DFT results

[revPBE0] Cs2Ga2Bi2O (C2/m): atomic volume = 34.0 Å3/atom
[PET-OMAD-S (machine-learned potential)] TiPt2Cu (I4/mmm): minimum optical phonon frequency ω_min at the Γ point (imaginary modes negative) = 106.6 cm⁻¹
[HSE06] Rh5Pt (P4/mmm): E_form = -0.01 eV/atom
[EV93] Mg3HgS4 (P-43m), +3% biaxial strain in the (110) plane: ⟨ε∞⟩ = 4.512, orientationally averaged refractive index in the long-wavelength limit = 2.124
[Stillinger-Weber (force field)] Cd2HgSeTe2 (Cm), +2.25% shear deformation between [001] and [010]: minimum optical phonon frequency ω_min at the Γ point (imaginary modes negative) = 55.89 cm⁻¹
[r2SCAN] Ba2GaAl (R3m), +1.5% biaxial strain in the (0001) plane: out-of-plane strain ε⊥ for the (0001) orientation = -0.289 %
[r2SCAN] PtTeO4 (I-4): density ρ = 7.170 g/cc, average distance from each atom to its closest neighbor = 1.891 Å, a = 6.434 Å, c-axis lattice parameter = 4.326 Å, Te-site bond length averaged over the 4 nearest neighbours = 1.871 Å
[PBEsol] IrNiCu (I4mm), in the unit cell of CoNiCu: minimum optical phonon frequency ω_min at the Γ point (imaginary modes negative) = 166.6 cm⁻¹
[PBEsol] Ti4NiPd (P4/mmm): c33 = 185.2 GPa, c44 = 86.51 GPa, νH = 0.320, longitudinal acoustic velocity (polycrystalline average) = 6.005 km/s, polycrystalline shear wave velocity = 3.092 km/s, Debye characteristic temperature from elastic data = 419.4 K
[LAK] BeZnGeSiAs4 (I-4): computed minimum direct band gap = 1.731 eV
[HSE06] Hf5Se (C2/m): atomic volume = 21.3 Å3/atom
[HISS+SOC] Ca6ZrSe2S6 (Fm-3m): c44 = 30.43 GPa, νH = 0.223, longitudinal acoustic velocity (polycrystalline average) = 5.759 km/s, polycrystalline shear wave velocity = 3.439 km/s, Debye characteristic temperature from elastic data = 387.1 K